Simulation summary

Calculations on the gas-phase reaction Ru(chd)(CO)2 + Si(OH)(NH2)3 → RuH(OSi(NH2)3)(chd)(CO)2 (second reactant: a molecular model of a silanol on nitride; surface modeled: silicon nitride; chd: 1,3-cyclohexadiene) with ωB97X-D3(BJ) (remark: the new group bends back onto the metal, which a surface may not allow) yield a Hirshfeld charge on the Ru in the product of 0.34 e. Calculations on the gas-phase reaction RuO4 + Si(OH)(CH3)(OSiH3)2 → RuO3(OSi(CH3)(OSiH3)2)(OH) (second reactant: a molecular model of a silanol beside a methyl; surface modeled: a low-k organosilicate) with ωB97X-D3(BJ) (remark: a species has a lower, rearranged form) yield a Hirshfeld charge on the Ru in the product of 1.06 e. Calculations on the gas-phase reaction Ru(acac)2(CO) + SiH3OH → RuH(OSiH3)(acac)2(CO) (second reactant: a molecular model of a lone silanol, in its smallest model; surface modeled: silica; acac: acetylacetonate) with ωB97X-D3(BJ) (remark: the product's new H bridges the metal and a ligand's carbon; a species has a lower, rearranged form) yield a Hirshfeld charge on the Ru in the product of 0.58 e. With ωB97X-D3(BJ), we obtain for the vapor-phase oxidative addition (OA) step Ru(C6H6) + NH3 → RuH(C6H6)(NH2) a Hirshfeld charge on the Ru in the product of 0.30 e. With ωB97X-D3(BJ), we obtain for the gas-phase oxidative addition Ru(dmbd)(CO)2 + CH3OH → RuH(CH3O)(dmbd)(CO)2 (dmbd: 2,3-dimethylbutadiene) (remark: a species has a lower, rearranged form; the path may end in a higher isomer of the product) a Hirshfeld charge on the Ru in the product of 0.34 e.